Calculated properties

Compound & Space group & Method & Result \\
\hline
orthorhombic MnB$_{4}$ & Pnnm, No. 58 & r2SCAN meta-GGA & percent change of axes for 1 percent of volume (a) 0.38; percent change of axes for 1 percent of volume (b) 0.22; percent change of axes for 1 percent of volume (c) 0.39 \\
tetragonal Ag$_{3}$AsSe$_{4}$ & I$\bar{4}$2m, No. 121 & r²SCAN+rVV10 & percent change of axes for 1 percent of volume (a) 0.30; percent change of axes for 1 percent of volume (c) 0.40 \\
D019 Co$_{3}$Pt & - & r2SCAN meta-GGA & percent change of axes for 1 percent of volume (a) 0.35; percent change of axes for 1 percent of volume (c) 0.31 \\
InAsS3 & Pnma & r²SCAN+rVV10 & percent change of axes for 1 percent of volume (a) 0.09; percent change of axes for 1 percent of volume (b) 0.04; percent change of axes for 1 percent of volume (c) 0.87 \\
orthorhombic Cr$_{3}$C$_{2}$ & Cmcm, No. 63 & r2SCAN meta-GGA & percent change of axes for 1 percent of volume (a) 0.29; percent change of axes for 1 percent of volume (b) 0.30; percent change of axes for 1 percent of volume (c) 0.41 \\
triclinic Ca$_{3}$CoRhO$_{6}$ & P$\bar{1}$, No. 2 & r²SCAN+U & percent change of axes for 1 percent of volume (a) 0.29; percent change of axes for 1 percent of volume (b) 0.35; percent change of axes for 1 percent of volume (c) 0.36 \\
tetragonal ZrS & P4/nmm, No. 129 & r2SCAN meta-GGA & percent change of axes for 1 percent of volume (a) 0.25; percent change of axes for 1 percent of volume (c) 0.51 \\
BaLaGaO4 & P212121 & r2SCAN meta-GGA & percent change of axes for 1 percent of volume (a) 0.32; percent change of axes for 1 percent of volume (b) 0.45; percent change of axes for 1 percent of volume (c) 0.22 \\
orthorhombic ZrMnSi & Pnma, No. 62 & r2SCAN meta-GGA & percent change of axes for 1 percent of volume (a) 0.32; percent change of axes for 1 percent of volume (b) 0.30; percent change of axes for 1 percent of volume (c) 0.38 \\
rhombohedral Bi$_{3}$SbTe$_{6}$ & R$\bar{3}$m, No. 166 & r²SCAN+rVV10 & percent change of axes for 1 percent of volume (a) 0.17; percent change of axes for 1 percent of volume (c) 0.65 \\
tetragonal LaRh$_{2}$B$_{2}$C & I4/mmm, No. 139 & r2SCAN meta-GGA & percent change of axes for 1 percent of volume (a) 0.34; percent change of axes for 1 percent of volume (c) 0.31 \\
Ti$_{2}$AlN MAX phase & - & r2SCAN meta-GGA & percent change of axes for 1 percent of volume (a) 0.33; percent change of axes for 1 percent of volume (c) 0.34 \\
orthorhombic Cu$_{2}$ZnSiS$_{4}$ & Pmn2$_{1}$, No. 31 & r2SCAN meta-GGA & percent change of axes for 1 percent of volume (a) 0.36; percent change of axes for 1 percent of volume (b) 0.36; percent change of axes for 1 percent of volume (c) 0.28 \\
YIrO4 & P21/c & r2SCAN meta-GGA & percent change of axes for 1 percent of volume (a) 0.51; percent change of axes for 1 percent of volume (b) 0.21; percent change of axes for 1 percent of volume (c) 0.31 \\
α2-Ti$_{3}$Al & - & r2SCAN meta-GGA & percent change of axes for 1 percent of volume (a) 0.35; percent change of axes for 1 percent of volume (c) 0.30 \\
hexagonal GdTa$_{7}$O$_{19}$ & P$\bar{6}$c2, No. 188 & r2SCAN meta-GGA & percent change of axes for 1 percent of volume (a) 0.33; percent change of axes for 1 percent of volume (c) 0.34 \\